Crystal  Space group  Case  Functional  Result  experiment
H$_{2}$As$_{2}$ZrO$_{6}$  P-3m1  -  LDA  electron effective mass m* 0.68 m₀  -
Be2Zn3S4Se  I-4m2  +2.4% shear strain between [100] and [001]  GW (G₀W₀@r²SCAN)  calculated lowest direct band-gap energy E$_{dir}$ 4.228 eV  -
V3Cu4  P6/mmm  -  PET-MAD-S 1.6 (machine-learned potential)  formation energy from the elements 0.32 eV per atom  -
Ag$_{2}$AuCoO$_{4}$  Pm  in the unit cell of Na$_{2}$AuCoO$_{4}$  PBEsol  Γ-point frequency of the computational cell's topmost phonon branch 601.7 cm^-1; max. atomic spin moment m$_{s}$ 1.408 μB  -
BaSrMgAs2  Cmc21  at 1 GPa  PBEsol  lowest optical-branch frequency at the BZ center (negative for an imaginary mode) 65.06 cm^-1  -
CsCaLaBr6  P312  -  PET-MAD-S 1.6 (machine-learned potential)  average volume per atom 43.5 Å^3/atom  -
Ag$_{2}$CdGeS$_{4}$  I-4  -  r2SCAN  calculated bandgap energy 1.26 eV  Ag2CdGeS4 (orthorhombic): band gap = 2.32 eV
Mg2Zn4TeSSe4  C2/m  -  PET-MAD-S 1.6 (machine-learned potential)  lowest optical-branch frequency at the BZ center (negative for an imaginary mode) -71.92 cm^-1  -